- Ag3Au4 (I4/mmm): DFT-r2SCAN bulk resistivity times mean free path along the axis where the product is largest 10.6 ×10⁻¹⁶ Ω m²